Task: estimate the r²SCAN+D3(BJ) result for beta-GaSe (P63/mmc) (at 0.5 GPa).
Answer: cell parameter a 3.743 angstrom, c-axis length 15.92 angstrom, density 5.112 g/cm3, mean NN distance 2.438 angstrom, minimum first-shell distance around Ga 2.425 angstrom and distance from gallium to the furthest atom in its first coordination sphere 2.452 angstrom
Experimentally, GaSe (hexagonal, P63/mmc) at ambient pressure has a density of 5.03 g/cm³. Experimentally, GaSe (β (GaS type), P63/mmc) at ambient pressure has a = 3.755 Å (β assignment uncertain).

Task: estimate the PET-OMat-S (machine-learned potential) result for TlLi₂AsBr₆ (R-3) (using the Li₂TlSbBr₆ cell parameters) (remark: without LO-TO splitting).
Answer: top zone-centre optical mode 248 1/cm

Q: What does HISS+SOC give for Cd$_2$HgMgSe$_4$ (No. 156)?
A: The average volume per atom is 28 A^3/atom.

Q: What does HSE06 give for calcium tellurate (No. 13) (same cell size and shape as CaWO$_4$)?
A: The calculated minimum direct band gap is 4.117 eV.

Q: What does r2SCAN give for CoHfNiSi$_3$ (No. 160) (+0.5% biaxial strain parallel to (0001))?
A: The calculated bandgap is 0.0 eV.

Q: What does PBEsol give for GaHfZnZr (No. 22)?
A: The average DOS within approximately ±0.4 eV of the Fermi level is 0.660 states/eV per atom.

Task: estimate the HSE06 result for Ag$_2$Ba$_2$OS$_3$ (No. 69).
Answer: average DOS within approximately ±0.4 eV of the Fermi level 0.214 states/eV per atom, VRH shear modulus G 28.69 GPa, polycrystalline Young's modulus (Hill) 73.51 GPa, Γ-point frequency of the computational cell's topmost phonon branch 360.6 1/cm, polycrystalline Poisson's ratio ν (Hill average) 0.281 and longitudinal acoustic velocity (polycrystalline average) 4.253 km/s

Q: What does r2SCAN give for ordered Ga$_{0.5}$Al$_{0.5}$N (No. 123) (ε_[100] = +1.5%, uniaxial)?
A: The c-axis length is 4.109 angstrom, the density is 5.796 g/cm3, the mean NN distance is 2.054 angstrom, the minimum first-shell distance around Ga is 2.054 angstrom, the distance from gallium to the furthest atom in its first coordination sphere is 2.085 angstrom and the mean transverse normal strain is -0.270 %.

Task: estimate the PBEsol+DMFT result for paramontroseite vanadium dioxide (No. 62) (+1% biaxial strain parallel to (001)).
Answer: calculated bandgap 0.0 eV
When unstrained VO2 (phase not stated) is measured, the band gap is 0.6 eV (insulating phase).

Q: What does r2SCAN give for AgTaTe$_3$ (No. 63)?
A: The average volume per atom is 26 A^3/atom.

Task: estimate the PBEsol result for B$_2$O$_3$PbS$_3$Zr (No. 1).
Answer: calculated bandgap 2.3 eV

Task: estimate the HSE03 result for GaPdSn (No. 216).
Answer: bulk modulus B 90 GPa